Computed values

At the r2SCAN level, Cl6Co2Rh [Pnnm] shows a volume of 20.2 Å³/atom.